Simulation summary

Task: estimate the r2SCAN result for YRhSn (Pnma, orthorhombic).
Answer: density of states at the Fermi level with spin-orbit coupling 0.52 per eV per atom

Q: What does r2SCAN give for Fe$_2$CoRhN (P4/mmm, tetragonal)?
A: The compression modulus is 219 GPa.

Q: What does r2SCAN+U give for ScCrTeO$_6$ (P-31c, trigonal)?
A: The CBM effective mass is 1.30 mₑ.

Q: What does r2SCAN give for Np(BH4)3 (Fm-3c)?
A: The site-projected magnetic moment of Np is 3.42 μ_B.